{"formula": "CaAl2Si2", "sg": "P63/mmc", "case": "Pb substituting for Si, 1 in 12", "xc": "r2SCAN+SOC", "average DOS within approximately ±0.4 eV of the Fermi level [states/eV per atom]": 0.158}